Calculated properties

- SiH2I2 adsorbed on bare Pd(111), coverage 0.95 per nm², reacted: split into SiH (on Pd), H (on Pd) and 2 × I (on Pd), 1 Si-H and 2 I-Si bonds opened: r²SCAN+rVV10 shortest I_ads–Pd_surf bond distance 2.65 Å, shortest Si_ads–Pd_surf bond distance 2.23 Å, shortest H_ads–Pd_surf bond distance 1.77 Å